Compound & System & Method & Remark & Result \\
\hline
nitrogen substituting for oxygen in amorphous InGaZnO4 with a low density of 4.75 g/cm³ & fourfold oxygen site, bonds before substitution 1.95, 2.00 and 2.05 Å to Zn and 2.06 Å to In, ε_F at the CBM, ½N2 and ½O2 as references & HISS & a learned potential made the glass; not checked against measurements, and a related check on crystals missed; one site in one model & energy of formation for charge state +1 6.28 eV; energy of formation for charge state -1 3.90 eV \\
a-InGaZnO (In:Ga:Zn = 5:1:3) & O atom (bonded to 3 In and 1 Zn; 2.97 Å from the defect) at interstitial H (charge +1; as a hydroxyl; nearest metals Zn at 2.4 Å, In at 2.6 Å, Ga at 2.6 Å, In at 2.8 Å and In at 3.1 Å) & LAK on r2SCAN geometries & such values missed their lab check; a learned potential made the glass & NQCC C_Q for ¹⁷O 2.12 MHz \\